First-principles data

r2SCAN+U predicts that beta-sodium ferrite has a calculated direct band gap of 3.57 eV.

r2SCAN+rVV10 predicts that rhombohedral BiAlO₃ has a mass per unit volume of 8.58 g/cm^3, a ΔE vs. competing phases of 30 meV atom⁻¹ and an atomisation energy per atom of 5.31 eV atom⁻¹. When BiAlO3 (R3c) is measured, the density is 8.201 g/cm³ (perovskite, from unit-cell volume).

the RPA on the volume (on r2SCAN's orbitals) predicts that RbBiS₂ (No. 166) has a V0 (RPA) of 28.08 Å³/atom.

r2SCAN gives a (301)-oriented surface of V₈Co (No. 139) a vacuum work function of 4.59 eV.

diffusion Monte Carlo on cohesion (with LDA's fixed nodes, against r2SCAN) predicts that CsBeScSe3 (Cmcm) has a DMC correction to the cohesive energy of -0.04 eV atom⁻¹.

r2SCAN predicts that half-Heusler ScPdBi has a K0 of 97 GPa.

r2SCAN gives LiNO₃ (lithium nitrate) (No. 167) a r2SCAN-calculated ε_inf of 2.60.

HSE06 predicts that Ga₂Si₂O₇ (No. 15) has a calculated VBM–CBM gap of 5.98 eV.